Computed values

GW (G0W0@LDA) predicts that SiGeO4 (Cmmm) has a computed Eg (direct) of 5.492 eV. non-SCC DFTB+LJ (tight binding) gives a 2D sheet of boron nitride (isotropic in-plane strain of +1.5%) (remark: without LO-TO splitting) a maximum zone-center phonon frequency (no LO-TO splitting) of 1288 cm-1. PBE predicts that AlCu (Pm-3m) has a ρ of 5.621 g/cm³, an average nearest-neighbour interatomic distance of 2.590 angstrom, a lattice constant a of 2.991 angstrom and a mean bond length between the Cu site and its 8 nearest neighbours of 2.590 angstrom. As measured, AlCu (body-centered orthorhombic) has a density of 5.13 g/cm³. PBEsol predicts that VZrH3 (Cmcm) has a net spin moment of 0.12 μB per atom.